In2Te2Se (Cc, monoclinic), at 600 kelvin by r2SCAN+rVV10 → κ_ph ∥ a 0.95 W/mK, b-direction phonon thermal conductivity k_ph 0.65 W/mK, c-axis lattice thermal conductivity 0.95 W/mK